| formula | space group | case | theory | remark | result |
|---|---|---|---|---|---|
| CF4 adsorbed on the hydroxylated monoclinic HfO2 (-111) surface (2.3 terminal OH/nm² and 2.3 bridging OH/nm²) | - | molecularly adsorbed at 0.76 per nm² | r²SCAN+rVV10 | - | shortest F-Hf bond length between adsorbate and surface 2.60 Å; largest change in C-F bond length on adsorption 0.023 Å |
| Ge (Fd-3m) doped with 1.85 at.% substitutional Si (8.1×10²⁰ cm⁻³) | - | periodic dopants in charge state q = 0, undoped lattice parameters from r2SCAN, w/o SOC, CB edge taken as Ec(L) | LAK on r²SCAN geometries | the same calculation in HSE06 missed its lab check | calculated doping-induced band gap change between the host-like band edges 0.017 eV |
| amorphous phase of In-Ga-Zn-O with 4:2:3 cation stoichiometry | - | O atom (neighbours Ga at 1.88 Å (which has 4 O), In at 2.05 Å (5 O), In at 2.06 Å (5 O); 2.43 Å from the defect) at an O vacancy (charge 0; the missing O was bonded to 3 In and 1 Zn; nearest metals Zn at 1.8 Å, In at 2.1 Å, In at 2.6 Å, In at 2.7 Å and Ga at 3.1 Å) | r²SCAN with half a core hole | such values missed their lab check; a learned potential made the glass | O K-edge absorption onset shift relative to the same atom without the defect -0.28 eV; O K-edge absorption centroid shift relative to the same atom without the defect 0.13 eV |
| hcp Ru(0001) / Zr-terminated CuAl2-type Zr2Si(110) junction | - | from bottom to top, interface supercell of 4:1 surface cells, strain no more than 1%, close-packed rows 27° off those of the crystal before | r²SCAN | an idealized interface | vertical spacing between the top Ru plane and the bottom Zr2Si plane 0.40 Å; minimum Ru–Si distance across the lower Ru/upper Zr2Si interface 2.38 Å; minimum Ru–Zr distance across the lower Ru/upper Zr2Si interface 2.83 Å |
| the gas-phase dissociative ionization e⁻ + 1,3-C4H6 → CH2CHCHCH + H⁺ + 2 e⁻ | - | parent molecule: 1,3-butadiene | PBE0-D3(BJ)//ωB97X-D3(BJ) | - | thermochemical threshold at 0 K 18.25 eV |
| gas-phase dissociative ionization e⁻ + GaMe2(NHMe) → GaMe(NHMe)⁺ + CH3 + 2 e⁻ | - | - | r²SCAN-D4//ωB97X-D3(BJ) | not checked against measurements | thermochemical threshold at 0 K 9.29 eV |
| wolfram | Im-3m | - | r²SCAN | not checked against measurements | bulk ballistic G/A along [110] (T = 300 K) 0.791 ×10¹⁵ S/m² |
| encounter complex of MoOF4 and Si(NH2)(OSiH3)3 on the gas-phase pathway to Mo(OSi(OSiH3)3)(NH2)F4 | - | singlet; second reactant: a molecular model of an amino group on oxide; surface modeled: silicon oxynitride | PW6B95-D3(BJ)//ωB97X-D3(BJ) | not checked against measurements | ΔH_298 with respect to the isolated reactants -58.0 kJ mol⁻¹ |
| β-Si3N4 (0001) facet functionalized with OH at 6.0/nm² and NH at 6.0/nm² | - | - | HSE06 ΔSCF on r²SCAN+rVV10 geometries | its lab check passed, but had no case like this; the surface is metastable, as it has a lower form | Si 2p3/2 core-level binding energy of an interior atom about 4 Å below the surface (relative to vacuum, calibrated against one experimental peak) 107.14 eV; N 1s core-level binding energy of an interior atom about 4 Å below the surface (relative to vacuum, calibrated against one experimental peak) 402.90 eV |
| dissociative attachment of a free electron to HfCl2Br2 (gas phase, products HfCl2Br⁻ and Br) | - | - | r²SCAN-D4//ωB97X-D3(BJ) | not checked against measurements | thermochemical threshold at 0 K 3.46 eV |
| amorphous hydrogenated silicon carbonitride (a-SiCN:H) containing 39 at.% hydrogen (Si36N22C28H54 model) | - | one H2 molecule, at rest in the lowest-energy site of one cell, centered 2.2 Å from the nearest atom of the pristine glass, shortest H–H contact 2.17 Å | r²SCAN+rVV10 | the glass is a bond-switching model | harmonic wavenumber ν̃ of the highest-frequency guest mode in a rigid glass matrix 4320 cm⁻¹; 2nd largest harmonic wavenumber of the guest species with the host immobilized 370 cm⁻¹; harmonic wavenumber ν̃ of the 3rd highest guest mode in a rigid glass matrix 260 cm⁻¹; 4th highest harmonic frequency of the guest (host atoms fixed) 220 cm⁻¹; 5th highest harmonic frequency of the guest (host atoms fixed) 180 cm⁻¹; 6th highest harmonic frequency of the guest (host atoms fixed) 120 cm⁻¹ |
| h-BN-like AlN with 16.7% B substitution on the cation sublattice, layers constrained to be planar | - | Al40B8N48 SQS supercell, one configuration, coherent with wurtzite (0001) at -1% biaxial strain | PBEsol | not checked against measurements | cell parameter a 2.995 Å; lattice constant c 4.878 Å |
| the reaction Sc(CH3NCH2)* → Sc* + CH3NCH2* on Al/Sc-terminated Al3Sc(111) | - | - | optB88-vdW//rev-vdW-DF2 | this method puts whole depositions too far uphill | reaction energy E_rxn, non-interacting separate adsorbates 0.45 eV |
| the gas-phase dissociative ionization e⁻ + Ti(NH2)2(NMe2) → Ti(NH2)2 + NMe2⁺ + 2 e⁻ | - | - | r²SCAN-D4//ωB97X-D3(BJ) | not checked against measurements; a ground state's spin is unsure; the ion is taken intact, though it has a lower isomer | thermochemical threshold at 0 K 12.12 eV |
| [InCl5(H2O)]²⁻ dianion in the aqueous phase | - | octahedral, spin multiplicity 1 | ωB97M-V/SMD//B3LYP-D4 with no outer waters | - | lowest In–Cl Wiberg bond index 0.52; highest Wiberg bond index (WBI) between In and Cl 0.57; WBI for the In–O_water bond 0.18 |
| amorphous phase of In-Ga-Zn-O with 1:2:1 cation stoichiometry | - | In atom (bonded to 5 O at 2.06 to 2.26 Å), non-defective cell, melt-quench realization 2 | r²SCAN | such values missed their lab check, which had only other elements; a learned potential made the glass | ¹¹⁵In quadrupolar coupling constant C_Q -218 MHz; asymmetry parameter of the nuclear quadrupole interaction 0.69 |
| dissociation of adsorbed CH3CHCCCH2 into adsorbed CH3CCCCH2 and adsorbed H on the Ru/Si-terminated (110) surface of CsCl-type RuSi | - | - | RPBE//rev-vdW-DF2 | - | forward activation barrier from the adsorbed reactant 1.24 eV; TS energy vs. gas-phase reactant 0.24 eV |
| the reaction Al(C2H5)2* + TaI5* → Al(C2H5)2I* + TaI4* on Al-terminated Al3Ta(110) | - | - | harmonic transition-state theory on optB88-vdW//rev-vdW-DF2 | the same calculation in rev-vdW-DF2 missed its lab check on barriers; a lower minimum lies just before the saddle; further bonds break past the saddle | log₁₀(k1/s⁻¹), forward step, per site with θ = 1 for each adsorbed reactant, T = 200 °C 13.0; log₁₀(k1/s⁻¹), forward step, per site with θ = 1 for each adsorbed reactant, T = 300 °C 13.1; log₁₀(k1/s⁻¹), forward step, per site with θ = 1 for each adsorbed reactant, T = 400 °C 13.1 |
| 1T-HfS2 | P-3m1 | P on S's site | r²SCAN+rVV10 | - | unpaired electron count at charge +3 0.0; unpaired electron count at charge +1 0.0; unpaired electron count at charge 0 1; unpaired electron count at charge -1 0.0 |
| Au(111) under 3% of biaxial compression | - | - | r²SCAN+rVV10 | - | vacuum work function 5.29 eV |
| Mg-substituted wurtzite ZnO (33.3% cation-site substitution) | - | (0001) film, equibiaxial strain -1%, one SQS realization, cell contents Zn32Mg16O48 | LDA | not checked against measurements | kt² 9.1 % |
| copper dialuminide | I4/mcm | substitutional Zr (Zr_Al) in the off-centre configuration | PBEsol + defect scattering theory | not checked against measurements; a host atom left its site as it relaxed | direction-averaged residual resistivity per atomic percent in the dilute limit 11.7 μΩ cm per at.% |
| insertion reaction SiCl(CH3)3 + SiCl2 → CH3SiCl(CH3)SiCl2CH3 in the gas phase | - | - | PW6B95-D3(BJ)//ωB97X-D3(BJ) | the same calculation in ωB97M-V missed its lab check on activation energies | activation enthalpy at 298 K relative to the separated reactants on the singlet surface 96.9 kJ mol⁻¹ |
| alpha-quartz SiO2 | P3221 | S on O's site next to a vacancy of O, net spin 1 μB at charge -1 and 0 μB at charge -2, in a metastable form at charge -1 | HSE06 | the same atoms are lower as another defect; it has rearranged away from the named sites | (2-/1-) double acceptor level above the valence band 6.87 eV; (2-/1-) double acceptor level below the conduction band 0.95 eV |
| zinc blende gallium monophosphide | F-43m | vanadium-on-gallium substitution | DD-RSH-CAM | this method missed its lab check | maximum stable charge state 0.00 e; q_min (lowest stable charge state) -1 e |
| C in place of one Si atom 2.6 Å below the Si/Ti-terminated Ti5Si3(0001) surface | - | - | rev-vdW-DF2 | - | height h of C above the top atoms of the bare surface -2.76 Å; C off-centering distance 0.39 Å; r(C–nearest Ti) 2.22 Å; partial charge on C from Bader analysis -1.84 e; maximum host-atom displacement 0.40 Å |
| reaction Rh(acac)* → Rh(CH3C(O)CHC(CH2)O)* + H* on Si-terminated MnP-type RhSi(011) (axes b < a < c) | - | acac: acetylacetonate | rev-vdW-DF2 | this method missed its lab check; the barrier may be too low, as DFT didn't follow the whole path; the top lies below the separated reactants or products | forward activation barrier from the adsorbed reactant 0.48 eV |
| gaseous CH2=CF | - | name: 1-fluorovinyl radical | r²SCAN-D4//ωB97X-D3(BJ) | - | adiabatic ionization potential 8.87 eV |
| Ti_6/β-Mo2N(001) (bare surface) | - | - | PBEsol | the same calculation in r2SCAN+rVV10 missed its lab check; reactions weren't searched for, so a lower one may exist | ΔE (surface-bond-breaking vs lowest-energy intact configuration) -1.52 eV |
| clean Cu(111) | - | reaction Hf(MeCp)2Me(OMe) → Hf(MeCp)2(OMe)* + Me* (Hf(MeCp)2Me(OMe) = methoxo(methyl)bis(methylcyclopentadienyl)hafnium) at a full inhibitor layer of butylphosphonic acid (bound by BuPO3H2 → PC4H10O3* + ½ H2; 5.4 per nm²), 1.48 nm² periodic slab, gas held at 10 Pa | transition-state theory on rev-vdW-DF2//r²SCAN+rVV10 | not checked against measurements; a product has no bond to the surface, and might desorb; a surface atom is drawn up, over an unknown barrier; from a constrained structure, not a true saddle; the inhibitors move aside, over an unknown barrier; the product can fall back, so it assumes a further step that takes 1 s; the top may be a constrained point on the way into the layer; with estimated vibrations | log10 of the site-normalized net reaction rate in s⁻¹ at 150 °C, with competing channels neglected -40.5; log10 of the site-normalized net reaction rate in s⁻¹ at 250 °C, with competing channels neglected -35.7; log10 of the site-normalized net reaction rate in s⁻¹ at 350 °C, with competing channels neglected -32.4 |
| Sr2Bi3 | Pnna | r2SCAN structure, axes c < b < a | r²SCAN+SOC + Boltzmann transport with a constant mean free path | the same calculation in r2SCAN missed its lab check; without dispersion, so weakly bound layers or chains may lie too far apart; so anisotropic that a polycrystal's value can lie far from the mean | Hall carrier density at 295 K from the absolute value of the average Hall coefficient 0.561 ×10²² cm⁻³; Hall mobility at 295 K normalized to a 1 nm mean free path 2.31 cm²/Vs |
| one Zn atom on free-standing monolayer 1T-PtSe2 with one Se vacancy in the upper face | - | - | HSE06+rVV10 on r²SCAN+rVV10 geometries | not checked against measurements; assumes that the spin changes freely | penetration barrier from above, relative to the landing site 1.82 eV; energy barrier for penetration through the sheet from below, measured from the landing site 1.02 eV |